Computed values

Calculations on gaseous VCp(OH) (name: (cyclopentadienyl)(hydroxo)vanadium) with ωB97M-V//ωB97X-D3(BJ) (remark: not checked against measurements; the ion is at best metastable) yield an adiabatic electron affinity E_ea of -0.30 eV and a VDE (anion) of 0.22 eV. Calculations on the reaction O(surface) + 2 HF(g) → 2 F(surface) + H2O(g) on initially bare hexagonal La2O3(0001), after replacing 0.8 O per nm² by 2 F each (1.20 nm² cell) with RPBE//r2SCAN+rVV10 (remark: not checked against measurements) yield an average reaction energy from zero to this coverage of -1.89 eV.